First-principles data

DFT-r2SCAN gives D03-ordered triiron aluminide (+2% biaxial strain in (111), no Poisson relaxation) a net magnetization of 1.91 μB/atom. As measured, unstrained Fe3Al (Fm-3m) has a saturation moment per atom of 1.3 μB.